Relaxed structures from a DFT study of In on B's site at the B core of the 90° Shockley partial in BAs (F-43m)

They can include metastable forms and reference structures, such as a clean host or a free molecule. Learned potentials proposed many of the starting structures, and made any amorphous part.

The defect in the dipole's cell (As288B287In, charge -2), relaxed in r2SCAN:
576
Lattice="16.5858 -16.6472 0.0114 18.557 16.6472 -0.0169 0 0 13.5337" pbc="T T T"
As 17.331 -14.209 0.032
B 19.242 -13.499 0.029
As 13.283 -11.458 0.024
As 19.155 -11.428 0.021
B 15.237 -10.748 0.025
B 21.069 -10.706 0.013
As 9.281 -8.697 0.018
As 15.206 -8.664 0.02
As 21.038 -8.654 0.012
B 17.164 -7.969 0.019
As 17.185 -5.892 0.019
As 22.975 -5.927 0.004
B 24.913 -5.295 0.016
B 7.251 -5.18 0.013
B 13.273 -5.183 0.011
B 19.147 -5.201 0.016
As 24.939 -3.27 0.018
As 30.622 -3.199 0.008
As 7.187 -3.088 0.015
As 19.233 -3.127 0.02
B 26.851 -2.6 0.004
B 3.168 -2.436 0.013
B 15.39 -2.415 0.004
B 21.197 -2.44 0.014
As 21.38 -0.366 0.01
As 15.591 -0.337 0.025
B 23.362 0.288 -0.003
B 0.992 0.352 0.046
B 17.571 0.351 0.017
As 17.8 2.424 0.014
As 29.969 2.368 0.027
As 6.499 2.492 0.009
As 12.088 2.584 0.015
B 19.787 3.114 0.015
B 31.925 3.109 0.02
B 14.019 3.196 0.006
As 14.084 5.242 0.004
As 19.89 5.189 0.011
B 27.836 5.827 0.004
B 16.024 5.912 0.005
B 21.873 5.868 0.012
As 16.051 7.97 0.004
As 21.901 7.953 0.009
B 12.193 8.64 -0.006
B 23.871 8.644 0.008
B 17.99 8.661 0.004
As 12.182 10.672 -0.008
As 17.966 10.73 0.003
As 23.851 10.741 0.006
B 14.093 11.392 -0.003
B 19.9 11.428 0.003
As 19.806 13.504 -0.001
B 15.924 14.182 0.009
As 32.274 -0.382 0.054
As 2.986 -0.342 0.071
B 30.26 0.294 0.058
B 6.753 0.388 0.086
B 11.629 0.61 0.275
B 9.973 0.678 0.932
As 10.445 -3.091 1.375
As 9.336 2.619 1.477
B 10.302 -5.171 1.625
B 7.361 5.982 1.641
As 14.413 -14.221 1.721
B 16.338 -13.504 1.722
As 16.241 -11.432 1.715
As 22.043 -11.394 1.695
B 12.258 -10.794 1.715
B 18.176 -10.732 1.712
As 12.24 -8.686 1.704
As 18.142 -8.659 1.709
As 23.931 -8.636 1.679
B 8.287 -7.974 1.712
B 14.215 -7.975 1.713
B 20.082 -7.959 1.705
B 25.874 -7.993 1.695
As 25.873 -5.966 1.701
As 14.236 -5.879 1.713
As 20.101 -5.894 1.707
As 8.28 -5.847 1.702
B 27.807 -5.323 1.694
B 16.219 -5.195 1.713
B 22.048 -5.209 1.699
As 27.806 -3.303 1.683
As 4.166 -3.116 1.693
As 16.307 -3.114 1.717
As 22.121 -3.142 1.707
B 29.696 -2.567 1.725
B 24.072 -2.482 1.701
B 6.089 -2.389 1.704
B 12.445 -2.351 1.656
B 18.294 -2.426 1.715
As 18.477 -0.35 1.721
As 24.214 -0.397 1.723
B 20.468 0.336 1.717
B 26.2 0.275 1.664
B 33.244 0.343 1.709
B 14.709 0.372 1.723
As 26.737 2.299 1.692
As 20.739 2.405 1.707
As 3.643 2.452 1.713
As 14.911 2.452 1.702
B 28.871 2.968 1.707
B 16.87 3.129 1.705
B 22.777 3.069 1.706
B 5.52 3.195 1.689
B 11.203 3.338 1.676
As 28.829 5.105 1.703
As 16.967 5.201 1.699
As 22.853 5.155 1.702
As 11.214 5.336 1.687
B 24.858 5.816 1.701
B 18.926 5.889 1.7
B 13.152 5.953 1.692
As 24.871 7.936 1.698
As 13.162 7.985 1.691
As 18.958 7.963 1.698
B 15.092 8.666 1.694
B 20.914 8.651 1.698
As 15.069 10.718 1.693
As 20.891 10.733 1.697
B 16.989 11.421 1.696
B 22.839 11.438 1.695
As 16.911 13.488 1.696
B 18.818 14.198 1.697
As 18.622 16.29 1.704
As 29.437 -0.543 1.835
As 12.747 -0.264 1.752
B 3.963 0.372 1.777
As 6.024 -0.28 1.871
As 9.948 0.093 2.97
As 27.147 -0.592 3.235
B 8.354 3.293 3.236
In 9.236 -2.231 3.336
As 8.332 5.313 3.309
As 17.337 -14.205 3.414
B 19.247 -13.491 3.413
As 13.292 -11.455 3.404
As 19.158 -11.423 3.404
B 15.243 -10.744 3.405
B 21.078 -10.713 3.394
As 9.279 -8.693 3.402
As 15.209 -8.663 3.402
As 21.048 -8.652 3.393
B 11.252 -7.964 3.392
B 17.166 -7.967 3.401
B 22.979 -7.955 3.377
As 17.189 -5.891 3.401
As 22.99 -5.908 3.389
As 11.263 -5.845 3.379
B 24.934 -5.256 3.386
B 7.229 -5.193 3.411
B 13.257 -5.164 3.406
B 19.15 -5.197 3.399
As 24.965 -3.21 3.392
As 30.648 -3.216 3.413
As 6.928 -3.119 3.426
As 13.316 -3.066 3.416
As 19.24 -3.124 3.402
B 26.906 -2.594 3.377
B 3.171 -2.438 3.412
B 15.345 -2.408 3.413
B 21.203 -2.436 3.401
As 21.393 -0.365 3.41
As 32.374 -0.374 3.409
As 2.969 -0.343 3.426
As 15.549 -0.332 3.448
B 23.374 0.283 3.446
B 30.43 0.296 3.401
B 0.997 0.354 3.407
B 17.55 0.351 3.425
B 11.874 0.481 3.437
As 23.725 2.347 3.419
As 17.796 2.423 3.401
As 30.001 2.364 3.386
As 12.073 2.539 3.373
As 6.477 2.554 3.391
B 25.818 2.981 3.422
B 19.784 3.111 3.397
B 31.943 3.118 3.388
B 14.007 3.178 3.393
As 25.845 5.105 3.411
As 14.079 5.232 3.385
As 19.886 5.185 3.392
B 27.838 5.828 3.395
B 16.022 5.904 3.39
B 21.868 5.862 3.391
B 10.254 5.981 3.374
As 21.893 7.944 3.39
As 10.253 8.004 3.383
As 16.049 7.964 3.387
B 23.86 8.628 3.389
B 12.196 8.651 3.384
B 17.988 8.656 3.39
As 12.187 10.684 3.385
As 17.965 10.726 3.389
As 23.834 10.718 3.389
B 14.108 11.382 3.396
B 19.899 11.424 3.391
As 19.809 13.5 3.392
B 15.947 14.181 3.393
B 6.94 0.554 3.699
B 8.59 0.628 4.4
As 9.184 2.571 4.945
B 7.373 5.969 5.029
As 14.41 -14.223 5.106
B 16.337 -13.506 5.107
As 16.241 -11.433 5.099
As 22.044 -11.386 5.092
B 12.284 -10.763 5.093
B 18.176 -10.733 5.096
As 12.256 -8.669 5.087
As 18.141 -8.661 5.092
As 23.94 -8.637 5.063
B 8.284 -7.983 5.095
B 14.224 -7.966 5.092
B 20.081 -7.962 5.086
B 25.876 -7.968 5.079
As 8.278 -5.862 5.101
As 14.244 -5.878 5.092
As 20.1 -5.899 5.088
As 25.877 -5.934 5.084
B 27.816 -5.29 5.086
B 10.298 -5.196 5.12
B 16.224 -5.194 5.092
B 22.042 -5.214 5.081
As 27.814 -3.257 5.087
As 22.121 -3.16 5.087
As 4.141 -3.139 5.134
As 16.316 -3.116 5.096
B 24.057 -2.496 5.087
B 29.687 -2.503 5.091
B 6.04 -2.398 5.146
B 18.3 -2.424 5.092
As 24.367 -0.477 5.092
As 29.582 -0.4 5.092
As 18.494 -0.35 5.1
B 20.468 0.342 5.093
B 27.584 0.268 5.085
B 33.281 0.343 5.101
B 3.848 0.37 5.132
As 26.988 2.303 5.086
As 14.892 2.446 5.096
As 20.731 2.411 5.09
As 3.643 2.46 5.095
B 16.863 3.122 5.092
B 22.751 3.087 5.088
B 28.957 3.063 5.086
B 5.53 3.212 5.092
B 11.136 3.194 5.061
As 16.963 5.197 5.085
As 22.844 5.167 5.085
As 28.881 5.154 5.081
As 11.179 5.252 5.063
B 24.845 5.837 5.084
B 13.126 5.912 5.076
B 18.925 5.883 5.085
As 24.864 7.943 5.082
As 13.148 7.959 5.075
As 18.956 7.957 5.084
B 15.087 8.642 5.08
B 20.912 8.643 5.084
As 15.073 10.694 5.08
As 20.885 10.724 5.086
B 16.991 11.415 5.083
B 22.83 11.423 5.089
As 16.921 13.487 5.085
B 18.831 14.198 5.092
As 18.661 16.294 5.099
B 12.398 -2.357 5.17
As 5.797 -0.296 5.178
As 12.505 -0.251 5.247
B 14.583 0.373 5.156
As 10.428 -3.126 5.293
As 8.7 -0.276 6.412
B 23.37 0.283 6.736
B 25.818 2.979 6.75
B 8.344 3.287 6.673
As 8.32 5.307 6.723
B 10.25 5.963 6.75
As 17.338 -14.206 6.803
B 19.248 -13.495 6.798
As 13.292 -11.453 6.79
As 19.16 -11.423 6.788
B 15.243 -10.742 6.792
B 21.075 -10.701 6.78
As 9.281 -8.701 6.788
As 15.209 -8.66 6.787
As 21.046 -8.646 6.777
B 11.265 -8.004 6.792
B 17.166 -7.966 6.785
B 22.978 -7.954 6.759
As 11.286 -5.914 6.786
As 17.188 -5.889 6.786
As 22.991 -5.907 6.768
B 24.934 -5.254 6.78
B 7.247 -5.185 6.791
B 13.274 -5.186 6.789
B 19.149 -5.198 6.781
As 24.965 -3.21 6.781
As 30.645 -3.217 6.77
As 7.18 -3.094 6.788
As 13.393 -3.091 6.809
As 19.237 -3.124 6.784
B 26.906 -2.594 6.795
B 3.168 -2.436 6.826
B 9.151 -2.354 6.755
B 15.389 -2.417 6.8
B 21.202 -2.436 6.776
As 21.39 -0.364 6.776
As 32.369 -0.375 6.786
As 15.586 -0.339 6.801
B 30.426 0.296 6.787
B 1.011 0.354 6.828
B 6.757 0.384 6.845
B 17.568 0.351 6.788
As 23.725 2.347 6.757
As 17.799 2.423 6.784
As 30 2.364 6.788
As 6.5 2.487 6.775
As 12.068 2.562 6.792
B 19.787 3.113 6.783
B 31.942 3.119 6.785
B 14.004 3.183 6.778
As 25.845 5.103 6.756
As 14.077 5.233 6.773
As 19.889 5.188 6.779
B 27.838 5.823 6.768
B 16.02 5.905 6.776
B 21.872 5.867 6.78
As 10.251 7.993 6.753
As 16.049 7.964 6.775
As 21.899 7.951 6.778
B 12.193 8.644 6.764
B 23.869 8.641 6.776
B 17.989 8.657 6.776
As 12.185 10.68 6.766
As 17.967 10.727 6.778
As 23.848 10.738 6.778
B 14.105 11.38 6.762
B 19.901 11.426 6.781
As 19.808 13.502 6.796
B 15.944 14.18 6.774
As 27.139 -0.592 6.929
As 2.996 -0.34 6.852
B 11.61 0.578 7.069
B 9.958 0.572 7.766
As 9.33 2.551 8.293
As 23.93 -8.636 8.446
B 10.282 -5.142 8.433
As 10.302 -3.015 8.409
As 29.431 -0.541 8.353
B 7.361 5.984 8.413
As 14.413 -14.222 8.49
B 16.338 -13.505 8.491
As 16.242 -11.433 8.482
As 22.044 -11.395 8.462
B 12.261 -10.804 8.483
B 18.177 -10.732 8.478
As 12.245 -8.7 8.48
As 18.143 -8.66 8.474
B 8.289 -7.978 8.479
B 14.217 -7.979 8.482
B 20.083 -7.959 8.47
B 25.873 -7.992 8.458
As 25.872 -5.966 8.463
As 8.288 -5.853 8.474
As 14.24 -5.883 8.485
As 20.103 -5.894 8.47
B 27.806 -5.324 8.477
B 16.223 -5.197 8.482
B 22.049 -5.207 8.463
As 27.805 -3.305 8.49
As 4.231 -3.109 8.499
As 16.321 -3.115 8.492
As 22.123 -3.141 8.466
B 29.694 -2.565 8.456
B 24.074 -2.482 8.473
B 6.192 -2.372 8.511
B 12.398 -2.353 8.463
B 18.303 -2.426 8.483
As 18.481 -0.35 8.489
As 24.216 -0.397 8.457
As 12.734 -0.279 8.538
B 20.471 0.337 8.477
B 26.2 0.276 8.506
B 33.244 0.342 8.484
B 14.699 0.367 8.499
As 26.737 2.298 8.479
As 14.903 2.443 8.472
As 20.742 2.406 8.473
As 3.645 2.453 8.483
B 28.871 2.966 8.465
B 16.865 3.127 8.474
B 22.779 3.071 8.47
B 5.522 3.194 8.458
B 11.181 3.316 8.451
As 28.83 5.102 8.462
As 16.965 5.198 8.468
As 22.855 5.158 8.468
As 11.205 5.319 8.456
B 24.859 5.818 8.465
B 13.143 5.942 8.46
B 18.926 5.89 8.469
As 24.875 7.939 8.464
As 13.157 7.977 8.46
As 18.961 7.965 8.468
B 15.087 8.661 8.465
B 20.92 8.658 8.468
As 15.066 10.715 8.466
As 20.901 10.741 8.471
B 16.986 11.419 8.468
B 22.855 11.45 8.471
As 16.905 13.486 8.472
B 18.811 14.197 8.479
As 18.622 16.289 8.486
As 6.042 -0.27 8.643
B 3.97 0.372 8.551
As 9.852 -0.233 9.804
B 8.353 3.285 10.013
B 22.967 -7.963 10.141
As 11.262 -5.851 10.146
B 24.913 -5.295 10.15
B 9.409 -2.298 10.074
As 32.276 -0.381 10.141
B 30.264 0.292 10.127
As 29.969 2.366 10.147
As 12.03 2.49 10.138
As 8.33 5.309 10.078
B 10.25 5.978 10.138
As 10.249 8 10.146
As 17.332 -14.208 10.185
B 19.243 -13.495 10.182
As 13.287 -11.469 10.17
As 19.154 -11.428 10.171
B 15.239 -10.752 10.171
B 21.072 -10.719 10.161
As 9.28 -8.696 10.167
As 15.21 -8.67 10.169
As 21.04 -8.661 10.159
B 11.254 -7.972 10.16
B 17.167 -7.973 10.167
As 17.191 -5.896 10.167
As 22.974 -5.925 10.152
B 13.257 -5.165 10.174
B 19.151 -5.201 10.164
B 7.306 -5.12 10.173
As 24.94 -3.269 10.156
As 30.619 -3.197 10.174
As 13.322 -3.064 10.184
As 19.246 -3.127 10.166
As 7.295 -2.98 10.173
B 26.853 -2.602 10.169
B 3.188 -2.437 10.182
B 15.354 -2.408 10.18
B 21.206 -2.44 10.164
As 21.388 -0.366 10.177
As 2.967 -0.344 10.201
As 15.555 -0.331 10.216
B 23.37 0.29 10.185
B 0.982 0.351 10.187
B 11.796 0.403 10.211
B 17.554 0.352 10.191
As 17.799 2.425 10.166
As 23.723 2.353 10.187
As 6.475 2.557 10.164
B 25.813 2.999 10.192
B 13.98 3.147 10.158
B 19.788 3.116 10.161
B 31.926 3.103 10.153
As 25.842 5.115 10.175
As 14.065 5.212 10.152
As 19.893 5.193 10.159
B 27.838 5.826 10.158
B 16.013 5.894 10.158
B 21.878 5.876 10.157
As 16.044 7.959 10.155
As 21.911 7.966 10.156
B 12.193 8.643 10.152
B 17.986 8.656 10.159
B 23.888 8.664 10.154
As 12.181 10.673 10.157
As 17.963 10.727 10.159
As 23.882 10.777 10.156
B 14.092 11.393 10.159
B 19.9 11.426 10.16
As 19.816 13.501 10.162
B 15.919 14.183 10.155
As 26.624 -0.589 10.278
B 6.931 0.562 10.468
B 8.574 0.564 11.178
As 9.193 2.537 11.691
As 12.259 -8.682 11.846
As 23.93 -8.638 11.825
B 25.87 -7.98 11.844
As 25.866 -5.954 11.85
B 22.033 -5.23 11.849
B 10.277 -5.139 11.838
As 10.293 -3.009 11.785
B 11.133 3.193 11.823
As 11.176 5.249 11.825
As 28.877 5.159 11.848
B 24.845 5.847 11.849
B 13.124 5.907 11.841
B 7.365 5.976 11.787
As 13.146 7.953 11.84
As 18.961 7.962 11.848
As 24.87 7.953 11.848
B 15.08 8.647 11.845
B 20.92 8.652 11.849
As 15.062 10.705 11.845
As 20.898 10.734 11.847
B 16.981 11.421 11.847
B 22.85 11.437 11.846
As 16.9 13.494 11.846
B 18.811 14.198 11.848
As 14.385 -14.228 11.873
B 16.322 -13.516 11.873
As 16.232 -11.441 11.867
As 22.039 -11.387 11.859
B 12.283 -10.771 11.856
B 18.17 -10.74 11.863
As 18.136 -8.668 11.86
B 8.288 -7.98 11.86
B 14.225 -7.971 11.857
B 20.075 -7.971 11.853
As 8.29 -5.857 11.859
As 14.247 -5.881 11.855
As 20.092 -5.908 11.856
B 27.802 -5.303 11.853
B 16.228 -5.197 11.857
As 27.78 -3.273 11.854
As 22.097 -3.175 11.855
As 4.213 -3.127 11.861
As 16.33 -3.118 11.854
B 24.04 -2.565 11.855
B 29.64 -2.499 11.858
B 6.153 -2.375 11.863
B 18.31 -2.426 11.854
B 12.349 -2.343 11.893
As 24.285 -0.543 11.861
As 29.438 -0.415 11.859
As 5.805 -0.288 11.947
As 18.497 -0.35 11.865
B 20.468 0.344 11.859
B 27.508 0.297 11.851
B 33.175 0.337 11.867
B 3.851 0.368 11.9
B 14.586 0.376 11.918
As 26.976 2.335 11.852
As 14.894 2.446 11.858
As 20.73 2.414 11.855
As 3.641 2.458 11.863
B 16.864 3.124 11.854
B 22.748 3.09 11.854
B 28.945 3.074 11.852
B 5.524 3.214 11.86
As 16.965 5.199 11.85
As 22.846 5.172 11.851
B 18.928 5.887 11.85
As 18.604 16.287 11.864
As 12.509 -0.248 12.008
As 8.695 -0.259 13.182
B 9.151 -2.338 13.382
As 26.609 -0.587 13.418
B 8.335 3.306 13.401
B 11.265 -7.999 13.527
B 22.968 -7.967 13.526
As 11.284 -5.905 13.508
As 13.391 -3.088 13.531
As 23.72 2.352 13.523
B 25.812 2.998 13.512
As 25.841 5.114 13.524
As 8.314 5.319 13.471
B 10.249 5.964 13.513
As 10.25 7.992 13.519
